DFT results

| Crystal | Symmetry | System | Method | Remark | Result |
|---|---|---|---|---|---|
| LaFeIrSi2 | F222, #22 | F222 configuration | optB88-vdW | doubtful: it includes the strain energy of another functional's geometry | energy of formation -0.79 eV/atom |
| Ru3GaGe2 | P6/mmm, #191 | ordered P6/mmm structure with 30% unlike-atom pairs | HSEsol | - | density of states within about 0.4 eV of the Fermi level 0.691 states/eV per atom |
| In2GeS | Pmn21 | - | DFT-r2SCAN | - | volume 28.0 Å³/atom |
| MoAg2 | Immm | - | DFT-PBEsol | without LO-TO splitting | top optical phonon 181 cm-1 |